r²SCAN+D3(BJ) run on MoNbS3Se in P1, triclinic, Cl(Se), 1 out of 6 finished: length of lattice vector a = 3.285 Å, b = 5.697 Å, cell parameter along the c axis = 6.386 Å, mean dopant–neighbour distance over the 3 closest atoms = 2.515 Å, lattice volume change on a per-atom basis = -0.407 %
r2SCAN run on Au2CoZn5 in I4/mmm, tetragonal, (100) surface plane, 7.9 Å thick layer finished: density of states within about 0.2 eV of the Fermi energy = 0.343 states/eV per atom
PBEsol+DMFT run on C4V3Zr in R-3m, rhombohedral, N(C) (next to 6 V), 1 out of 16 finished: largest long-lived d-shell local moment in the paramagnetic state = 0.172 μ_B, highest instantaneous on-site magnetic moment of the d electrons = 1.746 μ_B
HSE06 run on ordered Mg0.5Hg0.5S in P1, triclinic, Ag(Mg) (site 1 of 2), 1 out of 8 finished: calculated highest occupied to lowest unoccupied eigenvalue gap = 0.000 eV